- Zn on Si's site near the interface of amorphous SiO2 on amorphous InGaZnO4, 5.3 Å into the amorphous SiO2 from interface 1, at a site bonded to 4 O: HISS (remark: one site in one model; a metastable level in HSE06; the same calculation in HSE06 missed its lab check) E_t − E_v (-1/-2), a-InGaZnO4 2.90 eV